harmonic transition-state theory on optB88-vdW//rev-vdW-DF2 run on decomposition step of surface-bound cyclic CH2CH2CHCHCH2CHCHCH to cyclic CH2CHCHCHCH2CHCHCH plus adsorbed H on Rh(111) (remark: the same calculation in rev-vdW-DF2 missed its lab check on barriers) finished: log10 of the forward rate constant in s⁻¹ (200 °C) = 8.9, log10 of the forward rate constant in s⁻¹ (300 °C) = 9.6, log10 of the forward rate constant in s⁻¹ (400 °C) = 10.2, log10 of the backward rate constant in s⁻¹ (300 °C, per site at unit coverages) = 5.7
harmonic transition-state theory on optB88-vdW//rev-vdW-DF2 run on the reaction Ru(EtCp)(dmpd)* → Ru(CH3C(CH)CHC(CH2)CH3)(EtCp)* + H* on Ru(0001) precovered with 1.3 dmpd per nm², 1.59 nm² cell, dmpd: 2,4-dimethylpentadienyl (remark: the same calculation in rev-vdW-DF2 missed its lab check on clean surfaces' barriers; may be too fast, as any rise to the separated fragments isn't counted) finished: log10 of the forward rate constant in s⁻¹ (200 °C) = 4.6, log10 of the forward rate constant in s⁻¹ (300 °C) = 6.0, log10 of the forward rate constant in s⁻¹ (400 °C) = 7.0
harmonic transition-state theory on r2SCAN+rVV10//rev-vdW-DF2 run on reaction H2* + I* → HI* + H* on Si-terminated hexagonal MoSi2(10-11) (remark: the same calculation in rev-vdW-DF2 missed its lab check on barriers; the surface itself rearranges; DFT didn't follow the whole path) finished: log10 of the forward rate constant in s⁻¹ (200 °C, per site at unit coverages) = -2.4, log10 of the forward rate constant in s⁻¹ (300 °C, per site at unit coverages) = -0.3, log10 of the forward rate constant in s⁻¹ (400 °C, per site at unit coverages) = 1.2
harmonic transition-state theory on r2SCAN+rVV10//rev-vdW-DF2 run on reaction cyclo[C(CH2CH3)CH2CH2CHCH]* → EtCpH* + H* on Mo(110), EtCpH: 1-ethylcyclopentadiene (remark: the same calculation in rev-vdW-DF2 missed its lab check on barriers) finished: log10 of the forward rate constant in s⁻¹ (200 °C) = 11.8, log10 of the forward rate constant in s⁻¹ (300 °C) = 12.1, log10 of the forward rate constant in s⁻¹ (400 °C) = 12.3, log10 of the backward rate constant in s⁻¹ (300 °C, per site at unit coverages) = 6.4
harmonic transition-state theory on optB88-vdW//rev-vdW-DF2 run on the reaction Si(CH3)3(OC(CH3)(CHC(CH3)(O)))* → Si(CH3)2(OC(CH3)(CHC(CH3)(O)))* + CH3* on Ir(111) (remark: the same calculation in rev-vdW-DF2 missed its lab check on barriers) finished: log10 of the forward rate constant in s⁻¹ (200 °C) = -2.1, log10 of the forward rate constant in s⁻¹ (300 °C) = 0.2, log10 of the forward rate constant in s⁻¹ (400 °C) = 1.9, log10 of the backward rate constant in s⁻¹ (300 °C, per site at unit coverages) = -6.6, log10 of the reaction probability per collision from the gas (300 °C) = -1.4